First-principles data

Task: estimate the PET-OMAD-S (machine-learned potential) result for ZrCu2In [Fm-3m] (remark: without LO-TO splitting).
Answer: maximum zone-center phonon frequency (no LO-TO splitting) 191 1/cm

Q: What does DFT-r2SCAN give for Mg2Cd2HgSeTe4 [Cm, monoclinic] (biaxially strained by -3% in the (010) plane, cell otherwise fixed) (remark: without LO-TO splitting)?
A: The maximum zone-center phonon frequency (no LO-TO splitting) is 307 1/cm.

Q: What does DFT-PBEsol give for BaPbSe2 (barium lead selenide) [P63/mmc, hexagonal] (remark: without LO-TO splitting)?
A: The maximum zone-center phonon frequency (no LO-TO splitting) is 167 1/cm.

Task: estimate the DFT (LDA) result for PCl3 [P63, hexagonal] (external pressure of 1.5 GPa) (remark: without LO-TO splitting).
Answer: maximum zone-center phonon frequency (no LO-TO splitting) 491 1/cm

Q: What does DFT-PBEsol give for La2ScAlO6 (lanthanum scandium aluminum oxide) [P-6m2, hexagonal] (remark: without LO-TO splitting)?
A: The maximum zone-center phonon frequency (no LO-TO splitting) is 688 1/cm.

Q: What does DFT-PBEsol give for intermetallic MoRh3Al2 [P4/mmm, tetragonal] (remark: without LO-TO splitting)?
A: The maximum zone-center phonon frequency (no LO-TO splitting) is 387 1/cm.

Q: What does DFT-r2SCAN give for BeCdO2 [I-42d] (remark: without LO-TO splitting)?
A: The maximum zone-center phonon frequency (no LO-TO splitting) is 683 1/cm.

Task: estimate the MACE-MPA-0 (machine-learned potential) result for intermetallic VMo3Cu4Al4 [I4mm, tetragonal] (external pressure of 4 GPa) (remark: without LO-TO splitting).
Answer: maximum zone-center phonon frequency (no LO-TO splitting) 311 1/cm

Q: What does DFT-HSE06 give for beta-Cr2N (remark: without LO-TO splitting)?
A: The maximum zone-center phonon frequency (no LO-TO splitting) is 683 1/cm.

Task: estimate the DFT-PBEsol result for intermetallic SrPtZn2 [R3m, rhombohedral] (remark: without LO-TO splitting).
Answer: maximum zone-center phonon frequency (no LO-TO splitting) 216 1/cm

Q: What does DFT-PBEsol give for BaZnCd3 [I4mm] (remark: without LO-TO splitting)?
A: The maximum zone-center phonon frequency (no LO-TO splitting) is 142 1/cm.

Task: estimate the DFT-PBEsol result for MgZn4SeTe4 [Imm2, orthorhombic] (fixed CdZn4SeTe4 cell) (remark: without LO-TO splitting).
Answer: maximum zone-center phonon frequency (no LO-TO splitting) 268 1/cm